HfO2/SiO2 on Si(001), Hf atom (bonded to 5 O at 1.98 to 2.29 Å; 2.1 Å from the defect's centre; 1.2 Å into the amorphous HfO2 from the SiO2/HfO2 interface nearest the channel's upper face) at an O vacancy (charge 0; 2.7 Å into the amorphous HfO2 from the SiO2/HfO2 interface nearest the channel's upper face) in a stack
functional: r²SCAN ΔSCF on HSE06 geometries
remark: atoms' shifts narrowly missed their lab check; one small model of the interface; without the defect, a final state kept from drawing electrons into an empty level; a final state kept from drawing electrons into an empty level; the frozen core made Hf's shifts 21% too large in test molecules
Hf 4f core-level shift relative to the same atom in the defect-free structure: -0.66 eV